Computed values

At the GGA-PBEsol level, a two-dimensional (2D) nanosheet of SnGeTeSe (remark: doubtful) shows an IP of 4.03 eV.
At the DFT-LDA level, antimony incorporated on the sulfur sublattice in a sheet of molybdenum disulfide (12.5% Sb) (remark: doubtful) shows a net μ_spin per cell of 0.001 μ_B and a largest local magnetic moment (spin contribution) of 0.000 μ_B.